Simulation summary

Crystal; Symmetry; System; Functional; Remark; Result
near-interfacial aluminum vacancy in the Al2O3/Al0.25Ga0.75N(0001) system; -; 4.1 Å into Al0.25Ga0.75N from interface 2, N-face Al0.25Ga0.75N (000-1) / Al2O3, 4-fold N coordination; TASK; "one site in one model; a metastable level in HSE06; the defect moves or rebonds away from this site; the same calculation in HSE06 missed its lab check"; ε(+3/+2) − E_VBM, Al0.25Ga0.75N 0.53 eV
N-covered Rh(100) at a coverage of 13.9 N atoms/nm², starting from the clean surface; -; removal of one surface atom as Rh(g), 1.15 nm^2 surface supercell; rev-vdW-DF2//r²SCAN+rVV10; "not checked against measurements; a rebuilt layer, which a real surface needn't reach; an upper bound; r2SCAN+rVV10's magnetism here may be an artefact"; lowest removal energy found among the sites, with any ligands supplied by the surface 7.17 eV
SiO2(101) (α-cristobalite, 4.9 single silanols/nm²); -; "band of the bend of OH bonded to Si (mixed with the Si-O stretch of OH bonded to Si; motion of the slab's own bonds; 2 modes per cell) at the reacting site before the step O-H* + SiMe3(OEt) → O-SiMe2(OEt)* + CH4, supercell cross-section 1.6 nm²"; PBEsol; not checked against measurements; IR intensity per cell with the field normal to the surface 17 km/mol
Ti2AlC; No. 194; Fe interstitial defect; r2SCAN; -; "magnetic moment on the Fe atom 2.27 μ_B; defect relaxation volume 8.5 Å³; d_min(Fe-Al) 2.26 Å; d_min(Fe-Ti) 2.62 Å"
dissociation of adsorbed SiH2I2 into SiHI2* and H* on Si-terminated NbSi2(10-12) bearing 7.8 CH3O per nm²; -; cell cross-section 1.53 nm^2; r²SCAN+rVV10//rev-vdW-DF2; "the same calculation in rev-vdW-DF2 missed its lab check on clean surfaces' barriers; the surface itself rearranges; includes a transfer of charge that depends on the cell, and is probably overstated; the barrier may be too high, as the path starts above the reactants' lowest state; the layer rearranges into a higher form than its reference, and a lower one may exist; the barrier may be too low, as DFT didn't follow the whole path"; reverse Ea relative to isolated adsorbed products 1.08 eV
gas-phase reaction between B(CH3)3 and CF3 yielding B(CH2)(CH3)2 and CHF3 by abstraction; -; -; transition-state theory with Eckart tunneling on ωB97M-V//ωB97X-D3(BJ); -; "common logarithm of the high-pressure limiting rate coefficient in cm³ molecule⁻¹ s⁻¹ at 100 °C -17.0; common logarithm of the high-pressure limiting rate coefficient in cm³ molecule⁻¹ s⁻¹ at 200 °C -16.4; common logarithm of the high-pressure limiting rate coefficient in cm³ molecule⁻¹ s⁻¹ at 300 °C -16.0; common logarithm of the high-pressure limiting rate coefficient in cm³ molecule⁻¹ s⁻¹ at 400 °C -15.6"
hydroxylated h-La2O3(0001) with 10.0 OH nm⁻²; -; "surface O atom (bonded to 3 La, and to Si of the adsorbate; 0.1 Å below the adsorbate-free surface's top heavy atom) beside reacted SiMe3Cl (split into C3H9Si (on O) and Cl (on La)), at a coverage of 0.83/nm²"; r²SCAN on r²SCAN+rVV10 geometries; "one of several forms of this termination; the surface is metastable, as it has a lower form; other products may be lower; a little less sure, as it converged slowly"; final-state Bader charge of O, including the core-hole charge -0.91 e
a regular Al-O bond near the interface of SiO2 on the polar faces of Al0.25Ga0.75N; -; 0.1 Å into the amorphous SiO2 from interface 1, the metal face, (0001), of Al0.25Ga0.75N against SiO2, total charge 0, reaction: Al-O + H2O → Al-OH + H-O; HSE06; "one path at one site in one model; may include a change elsewhere in the stack; not checked against measurements"; "ΔEIS vs. neutral site + H2O(g) -2.11 eV; ΔETS vs. neutral site + H2O(g) 0.24 eV; ΔEFS vs. neutral site + H2O(g) 0.08 eV"
hexagonal gallium(III) nitride; -; pair made of a substitutional Be impurity at the Ga site and a substitutional Si impurity at the Ga site, charge 0, atom: Si with 4 N at 1.75 to 1.81 Å, part of the defect; PBEsol ΔSCF on r²SCAN geometries; "such values missed their lab check; the frozen core may make Si's shifts 10 to 20% too large"; Si 2p core-level shift with respect to Si_Ga in the +1 charge state -0.51 eV
reaction ZrF4* + AlCl2* → AlCl2F* + ZrF3* on Al-terminated D023-ZrAl3(110); -; -; harmonic transition-state theory on optB88-vdW//rev-vdW-DF2; the same calculation in rev-vdW-DF2 missed its lab check on barriers; "log10 of the forward rate constant in s⁻¹ at 200 °C, per site at unit coverages 5.8; log10 of the forward rate constant in s⁻¹ at 300 °C, per site at unit coverages 7.1; log10 of the forward rate constant in s⁻¹ at 400 °C, per site at unit coverages 8.0; log10 of the reverse reaction rate per site in s⁻¹ at unit coverages and 300 °C 10.8"
atomic N overlayer on the Al-Ru co-terminated (110) face of RuAl; -; cell cross-section 1.01 nm^2; rev-vdW-DF2; not checked against measurements; "E_f per adsorbate at 1.0 nm⁻² (average, referenced to N2(g)) -0.91 eV; E_f per adsorbate at 3.9 nm⁻² (average, referenced to N2(g)) -0.82 eV; E_f per adsorbate at 5.9 nm⁻² (average, referenced to N2(g)) -0.60 eV; E_f per adsorbate at 7.9 nm⁻² (average, referenced to N2(g)) -0.44 eV"
monoclinic hafnia; -; pair made of a substitutional Si impurity at the Hf site and an O-site vacancy, 3-coordinate O site, mean O–Hf bond length 2.08 Å, spin-only moments 0 μB (charge -2) and 1 μB (charge -3), charge -2 in a higher-lying local minimum; r2SCAN; "it has rearranged away from the named sites; one charge is never the lowest (negative U); the host also self-traps holes; such energies were too low in their lab check"; vertical photoluminescence energy for hole capture at charge -3 2.98 eV
diamond (carbon); -; pair made of a substitutional Be dopant and a substitutional Si dopant, charge -1, spin 1/2, about C3v symmetry, nucleus: Si with 3 C at 1.75 Å and 1 Be at 1.86 Å, part of the defect and with the most spin; r²SCAN on HSE06 geometries; -; site spin magnetisation (Voronoi-cell integration) 0.291 electrons
diamond-cubic germanium; No. 227; substitutional Cd dopant, at the measured lattice, charge 0, spin 1, about C3v symmetry, nucleus: Ge with 4 Ge at 2.41 to 2.45 Å, 2.41 Å from the atom with the most spin, mean of 3 alike; r²SCAN on HSE06 geometries; "probably depends on the cell's size; sensitive to the k-mesh"; site spin magnetisation (Voronoi-cell integration) 0.009 electrons
the reaction Co(CO)3(NO)* → Co(CO)2(NO)* + CO* on Si-terminated CoSi2(111) precovered with 5.4 CH3 per nm²; -; 1.12 nm² cell; harmonic transition-state theory on RPBE//rev-vdW-DF2; "the surface itself rearranges; any barrier to entering the layer is left out; may be too fast, as any rise to the separated fragments isn't counted"; log₁₀ of the reaction probability per gas-surface collision at 300 °C, without blocking by the layer -20.4
unsaturated bond on a Si atom bonded to three other Si atoms, close to the interface of Al2O3 on Si(001); -; 0.5 Å into the Si from interface 2, the lower (001) face of Si against Al2O3, total charge 0, reaction: among the atoms of Si-Cl + H2O, a step that breaks Si-Cl, Al-O and O-H and forms Si-O, Al-Cl and O-H; RPBE; "one path at one site in one model; the products have a lower arrangement; not checked against measurements"; product-state energy referenced to the isolated neutral passivated defect and gaseous H2O 0.47 eV
HfSiO4 (amorphous); -; reaction Si-O + HBr → Si-Br + H-O of one molecule with one Si-O bond, at one 1.61 Å bond chosen for a low-energy saddle point, where the Si under attack has 4 O neighbours and the leaving O has 1 Si and 1 Hf, its other bond lying at 109° to this one; r²SCAN+rVV10; "barely checked against measurements; a learned potential made the glass; other bonds change too; probably about 0.2 eV too low, to judge by coupled cluster on molecules; the search is unsure in glasses with a metal; the attacked bond doesn't fully break; a higher saddle may lie on the way"; TS energy (relative to the isolated molecule and bare glass) 0.28 eV
the aqueous cleavage of the Ge-Si bond of GeH(SiH3)2-SiH3 (a cluster model of SiGe) by HF2⁻ with NH4⁺; -; 3 further explicit waters, etchant at 1 mol/L, its parts already together, direct path with no adduct; r²SCAN-D4/SMD//B3LYP-D4; this method missed its lab check; "ΔGRC relative to isolated reactants (T = 25 °C) 26.4 kJ/mol; Gibbs energy at 25 °C of the activated complex (forming Ge···F, breaking Ge···Si, transfer of H) minus that of the isolated reactants 173.2 kJ/mol; relative Gibbs energy of the post-reaction complex (25 °C, separated reactants as zero) 35.6 kJ/mol"
ZnInGaO4 (indium gallium zinc oxide); No. 160; substitutional Ir impurity at the In site, RTA, T = 300 K, defect concentration 1×10²⁰ cm⁻³, charge state 0, ordered model; PBEsol (partly with r²SCAN force constants) + T-matrix and Boltzmann transport; "the same calculation in r2SCAN missed its lab check; the real, disordered material conducts heat much less well"; "vibrational frequency below which modes carry 50% of the phonon heat flux 1.7 THz; MFP below which phonons contribute 50% of the lattice thermal conductivity 160 nm"
rutile GeO2; P42/mnm; Ni on Ge's site, charge -2, spin 1, about D2h symmetry, nucleus: O with 3 Ge at 1.86 to 1.90 Å, 4.38 Å from the atom with the most spin, mean of 2 alike; DD-PBE0 on HSE06 geometries; -; "a_iso(¹⁷O) -4.29 MHz; axial component of the ¹⁷O hyperfine tensor, (A∥ − A_iso)/2 -0.35 MHz; CQ(¹⁷O) 7.69 MHz; site spin magnetisation (Voronoi-cell integration) 0.003 electrons"
(2×1) phase of Cl-covered Si(001); -; "reaction PH3(g) + Cl* → PH2* + HCl(g) (exchange with a surface group; the two bonds swap partners) at a surface Si atom, periodic surface cell, 2.36 nm²"; ωB97M-V//r²SCAN+rVV10 with a CCSD(T) cluster correction; not checked against measurements; reverse barrier (largest rise from a minimum to a saddle) 0.29 eV
InAl3As4; P-43m; interstitial H, an ordered alloy; DD-RSH-CAM; -; "distance between H and its nearest neighbor As in the +1 charge state 1.50 Å; distance between H and its nearest neighbor Al in the -1 charge state 1.83 Å"
gaseous MoPhF5; -; name: pentafluoro(phenyl)molybdenum; binary-encounter-Bethe (BEB) theory on G0W0 levels//ωB97X-D3(BJ); not checked against measurements; "Maxwellian electron-impact ionization rate coefficient at Te = 2 eV 3.4e-16 m³/s; Maxwellian electron-impact ionization rate coefficient at Te = 3 eV 3e-15 m³/s; Maxwellian electron-impact ionization rate coefficient at Te = 5 eV 2.2e-14 m³/s; Maxwellian electron-impact ionization rate coefficient at Te = 10 eV 1.3e-13 m³/s"
gaseous WCl5(NMe3)⁻; -; triplet, anion of: pentachloro(trimethylamine)tungsten; ωB97X-D3(BJ); -; largest Cl–W–N bond angle 176 degrees